Computed values

An O atom (bonded to 4 In; 2.91 Å from the defect) at interstitial H (charge -1; as a hydroxyl; nearest metals In at 2.6 Å, In at 2.7 Å, In at 2.7 Å, In at 2.9 Å and In at 2.9 Å) in glassy In₂O₃ was studied in r²SCAN (remark: not checked against measurements; a learned potential made the glass; metals trap two of the electrons, and in HSE06 such forms are almost never as stable as charge +1; includes a lasting rearrangement of the glass; without the cell's charged background, about 0.2 eV higher per unit of positive charge; with the core hole its sign may differ), where its initial-state O 1s core-level binding energy shift relative to the O average in the defect-free film equals -0.02 eV and its initial-state O 1s core-level binding energy shift relative to the same atom in the defect-free structure equals -0.32 eV.

Within r²SCAN, an O atom (bonded to 3 Ga; 2.89 Å from the defect) (the higher in shift of 2 such) at interstitial H (charge -1; as a hydroxyl; nearest metals Ga at 2.5 Å, Ga at 2.6 Å, Ga at 2.9 Å, Ga at 3.2 Å and Ga at 3.2 Å) in glassy Ga₂O₃ (remark: not checked against measurements; a learned potential made the glass; it may ionize in a larger cell; metals trap two of the electrons; without the cell's charged background, about 0.2 eV higher per unit of positive charge; with the core hole its sign may differ) is found to have an initial-state O 1s core-level binding energy shift relative to the O average in the defect-free film of -0.25 eV and an initial-state O 1s core-level binding energy shift relative to the same atom in the defect-free structure of -0.07 eV.

An O atom (bonded to 2 Ga and 1 Zn; 2.97 Å from the defect) at an O vacancy (charge 0; the missing O was bonded to 3 Ga; nearest metals Ga at 1.6 Å, Ga at 1.7 Å, Ga at 2.3 Å, Ga at 3.2 Å and Ga at 3.3 Å) in amorphous Ga-Zn oxide (Ga:Zn = 5:1) was studied in r²SCAN (remark: not checked against measurements; a learned potential made the glass; includes a lasting rearrangement of the glass; with the core hole its sign may differ), where its initial-state O 1s core-level binding energy shift relative to the O average in the defect-free film equals -0.17 eV and its initial-state O 1s core-level binding energy shift relative to the same atom in the defect-free structure equals -0.01 eV.

An O atom (bonded to 1 In, 1 Ga and 2 Zn; 3.38 Å from the defect) at interstitial H (charge -1; as a hydroxyl; nearest metals Zn at 2.3 Å, In at 2.5 Å, Zn at 2.6 Å, In at 2.8 Å and In at 2.8 Å) in a-InGaZnO (In:Ga:Zn = 2:1:3) was studied in r²SCAN (remark: not checked against measurements; a learned potential made the glass; it may ionize in a larger cell; metals trap two of the electrons, and in HSE06 such forms are almost never as stable as charge +1; without the cell's charged background, about 0.2 eV higher per unit of positive charge; with the core hole its sign may differ), where its initial-state O 1s core-level binding energy shift relative to the O average in the defect-free film equals -0.23 eV and its initial-state O 1s core-level binding energy shift relative to the same atom in the defect-free structure equals 0.13 eV.